| Formula | Space group | System | Method | Remark | Result |
|---|---|---|---|---|---|
| Co2 Ir1 Ti1 | P4/mmm | biaxial ε$_{∥}$ = +1%, (110) plane | r2SCAN meta-GGA | - | density of states N(E) averaged over approximately E$_{F}$ ± 0.2 eV 0.979 states/eV per atom; avg. Fermi velocity v$_{F}$ 3.122 10⁵ m/s; strain-induced change in total energy 3.681 meV per atom; average in-plane normal stress (+ tensile, − compressive) 5.109 GPa |
| Ba1 Cu1 Fe1 O5 Y1 | P4mm | biaxial ε$_{∥}$ = +1.2%, (001) plane | DFT (PBEsol) | - | density of states N(E) averaged over approximately E$_{F}$ ± 0.2 eV 0.249 states/eV per atom; spin polarization near the Fermi level 1.28 %; maximum local spin moment 3.465 Bohr magnetons; strain-induced change in total energy 3.686 meV per atom; average in-plane normal stress (+ tensile, − compressive) 4.195 GPa |
| Hf2 Pt1 Si4 V1 | Pm | ε = +2% along [100], all other strain components zero | SCAN | - | computed band-gap energy 0.00 eV |
| Hg1 Pt3 | Pm$\bar{3}$m | biaxial ε$_{∥}$ = +0.8%, (111) plane | r2SCAN meta-GGA | - | density of states N(E) averaged over approximately E$_{F}$ ± 0.2 eV 0.946 states/eV per atom; avg. Fermi velocity v$_{F}$ 4.023 10⁵ m/s; strain-induced change in total energy 1.021 meV per atom; average in-plane normal stress (+ tensile, − compressive) 1.240 GPa |
| Ag3 O4 V1 | C2/c | - | HSE06 hybrid DFT | - | computed band-gap energy 2.17 eV |
| Hg3 S2 Te1 | I$\bar{4}$m2 | - | PET-OMAD-S (machine-learned potential) | - | volume per atom 28.2 Å^3/atom |
| NbSnS4 | - | sheet | DFT (PBEsol) | - | a-axis lattice constant 3.494 angstrom; length of lattice vector b 6.404 angstrom; mean nearest-neighbor separation 2.483 angstrom; thickness excluding van der Waals radii 2.887 angstrom; minimum distance from S to its nearest neighbors 2.457 angstrom; distance from sulfur to the furthest atom in its first coordination sphere 2.618 angstrom |
| Cd3Zn5S8 | P3m1 | - | DFT (PBEsol) | without LO-TO splitting | maximum zone-center phonon frequency (no LO-TO splitting) 340 1/cm |
| Mn3SnN | R-3m | - | DFT (PBEsol) | doubtful: it includes the strain energy of another functional's geometry | formation energy from the elements -0.34 eV atom⁻¹ |
| Cu2 Ga1 In1 O4 | P$\bar{3}$m1 | - | PW91 | doubtful: it includes the strain energy of another functional's geometry | formation energy from the elements -1.19 eV atom⁻¹ |
| Mo1 Te4 W1 | P$\bar{6}$m2 | - | rev-vdW-DF2 | without LO-TO splitting | maximum zone-center phonon frequency (no LO-TO splitting) 283 1/cm |
| HfZrBr3Cl3 | P31m | - | PBE+D3(BJ) | doubtful: the average over energy may be far from the value at the Fermi level itself, and can even change the other way | density of states N(E) averaged over approximately E$_{F}$ ± 0.2 eV 0.299 states/eV per atom |